Task: estimate the HSE06 hybrid DFT result for a Lu substitutional on La (12-fold site) in monoclinic Cu3PdLa3 in C2, No. 5 (1 in 15).
Answer: mean density of states in a window of roughly ±0.4 eV centred on EF 0.650 states/eV per atom

Task: estimate the r2SCAN+rVV10 result for orthorhombic Al6CoRu5 in Cmmm, No. 65.
Answer: mean density of states in a window of roughly ±0.4 eV centred on EF 0.703 states/eV per atom

Task: estimate the BEEF-vdW result for Al substituting for Co in a sheet of CoPtSe4 (1 in 6).
Answer: mean density of states in a window of roughly ±0.4 eV centred on EF 0.769 states/eV per atom

Task: estimate the r2SCAN+rVV10 result for tetragonal CoIr2Mn in P4/mmm, No. 123 (remark: doubtful: the run may have ended in a false, metastable or unconverged electronic or spin state).
Answer: mean density of states in a window of roughly ±0.4 eV centred on EF 0.981 states/eV per atom, near-EF spin polarization 13.21 % and maximum local spin moment 3.314 μ_B

Task: estimate the PBEsol+U result for a Fe substitutional on Co in tetragonal PtCoO4 in I41md, No. 109 (1 in 4).
Answer: mean density of states in a window of roughly ±0.4 eV centred on EF 0.446 states/eV per atom, near-EF spin polarization 10.65 %, M_tot per cell 11.48 μ_B and maximum local spin moment 4.087 μ_B

Task: estimate the AM05 result for tetragonal CoRuSrAs2 in I-4m2, No. 119.
Answer: mean density of states in a window of roughly ±0.4 eV centred on EF 0.479 states/eV per atom

Q: What does PBEsol+SOC give for a Cl substitutional on O (next to 1 Cr and 2 Sc) in orthorhombic CrIrSc2O8 in Cmmm, No. 65 (12.5% Cl)?
A: The mean density of states in a window of roughly ±0.4 eV centred on EF is 0.410 states/eV per atom, the M_tot per cell is 1.701 μ_B, the maximum local spin moment is 1.977 μ_B and the maximum absolute m_orb over all atomic sites is 0.159 μ_B.

Task: estimate the HSE06 hybrid DFT result for triclinic Ga4Zn2Ag5 in P-1, No. 2.
Answer: mean density of states in a window of roughly ±0.4 eV centred on EF 0.232 states/eV per atom